Task: estimate the optB88-vdW result for Hf6Co3NiSi6 [Cm] (remark: doubtful: it includes the strain energy of another functional's geometry).
Answer: energy of mixing ΔE_mix (reference states: Hf3Co2Si3 and Hf3Ni2Si3, both in space group Cmcm) 0.954 meV atom⁻¹